Formula, Symmetry, System, Method, Remark, Result
Hf₃NbO₈, Cmmm, +2% uniaxial strain along [001], DFT-HSE06, "doubtful: a missing or small moment may come from starting with too little spin, or none", average DOS within approximately ±0.4 eV of the Fermi level 0.250 states/eV per atom
TaNbS4, P-3m1, -1% biaxial strain in the (0001) plane, SCAN+rVV10, -, average DOS within approximately ±0.4 eV of the Fermi level 0.637 states/eV per atom
IrCo₅Ni, Cmcm, -, DFT-r2SCAN, -, average DOS within approximately ±0.4 eV of the Fermi level 0.905 states/eV per atom; spin polarization near the Fermi level -50.71 %; highest spin moment of any atom 2.010 Bohr magnetons
Au4Sn2BiSb, F222, -, DFT (LDA), -, average DOS within approximately ±0.4 eV of the Fermi level 0.449 states/eV per atom
Hf₃NbC₂Si₂, P3m1, -, revTPSS, -, average DOS within approximately ±0.4 eV of the Fermi level 0.380 states/eV per atom
RuIn₂, I4/mcm, on the lattice of RuSn2, DFT-HSE06, -, average DOS within approximately ±0.4 eV of the Fermi level 0.384 states/eV per atom; polycrystalline shear modulus in the Voigt-Reuss-Hill approximation 68.96 GPa; Hill Young's modulus EH 154.4 GPa; elastic stiffness coefficient c11 132.9 GPa; elastic stiffness coefficient c12 66.62 GPa; elastic stiffness coefficient c13 7.71 GPa
Ti₂Al₃Ir₃, R3̄m, -, WC, -, average DOS within approximately ±0.4 eV of the Fermi level 0.467 states/eV per atom
C₁₂H₁₀AgN₁₂, P1̄, -, DFT-r2SCAN, -, average DOS within approximately ±0.4 eV of the Fermi level 0.080 states/eV per atom
Hf₄Co₂NiPd, Pmm2, -, DFT-r2SCAN, -, average DOS within approximately ±0.4 eV of the Fermi level 0.692 states/eV per atom
Au6ZnGa, Pmmm, -, DFT-r2SCAN, -, average DOS within approximately ±0.4 eV of the Fermi level 0.267 states/eV per atom
Ta₇Au₆, R3̄m, -, DFT (LDA), -, average DOS within approximately ±0.4 eV of the Fermi level 0.821 states/eV per atom
Zr₃Pd₂Si₃, Cmcm, -, DFT-r2SCAN, -, average DOS within approximately ±0.4 eV of the Fermi level 0.396 states/eV per atom
Zr₃Ta₄C₇, R3m, -4.5% biaxial strain in the (0001) plane, vdW-DF-cx, -, average DOS within approximately ±0.4 eV of the Fermi level 0.266 states/eV per atom
Y₂Co₆Al₃B, P6̄m2, -3% uniaxial strain along [0001], DFT-HSE06, -, average DOS within approximately ±0.4 eV of the Fermi level 0.294 states/eV per atom; highest spin moment of any atom 1.758 Bohr magnetons
Ni₄Au₂CuAgPb₈, C2/m, -, DFT-r2SCAN, -, average DOS within approximately ±0.4 eV of the Fermi level 0.543 states/eV per atom
LaCoGe, P4/nmm, spins alternating (100) planes, vdW-DF-cx, -, average DOS within approximately ±0.4 eV of the Fermi level 0.889 states/eV per atom; highest spin moment of any atom 0.000 Bohr magnetons
Hf₄Ag₃PdCu₄, Cmmm, -, SOGGA, -, average DOS within approximately ±0.4 eV of the Fermi level 0.449 states/eV per atom
Sc₄AsTeSe₃, P1̄, P-1 order with 44% unlike pairs, DFT-r2SCAN, -, average DOS within approximately ±0.4 eV of the Fermi level 0.356 states/eV per atom; energy relative to the ordered Cm structure -8.424 meV per atom
La2SbSe, Fd-3m, -, optB88-vdW, -, average DOS within approximately ±0.4 eV of the Fermi level 0.462 states/eV per atom
pyrite-type lithium superoxide, -, at 10 GPa, DFT-PBEsol, -, average DOS within approximately ±0.4 eV of the Fermi level 1.069 states/eV per atom
Mg₃PbH₂, Cmcm, -, DFT (LDA), -, average DOS within approximately ±0.4 eV of the Fermi level 0.128 states/eV per atom
Ba₂Cu₂BiAs, P6̄m2, P-6m2 order with 50% unlike pairs, DFT-r2SCAN, -, average DOS within approximately ±0.4 eV of the Fermi level 0.174 states/eV per atom; configurational energy relative to the ordered P6̄m2 structure containing 0% unlike pairs -13.94 meV per atom
Sc₃C₂Ge, P6₃/mmc, -, DFT-r2SCAN, -, average DOS within approximately ±0.4 eV of the Fermi level 0.571 states/eV per atom
B₁₃C₂, R3̄m, -, DFT-PBEsol, -, average DOS within approximately ±0.4 eV of the Fermi level 0.217 states/eV per atom